compound & space group & case & theory & remark & isotropic ²⁷Al hyperfine coupling a [MHz] & axial ²⁷Al hyperfine coupling b (A∥ = a + 2b) [MHz] \\
\hline
wurtzite AlN & P63mc & Au on Al's site, charge +2, spin 1, about C3v symmetry, nucleus: Al with 4 N at 1.86 to 1.92 Å, 1.92 Å from the atom with the most spin, mean of 3 alike & r²SCAN on HSE06 geometries & the isotropic part lacks core polarization & -6.14 & 0.20 \\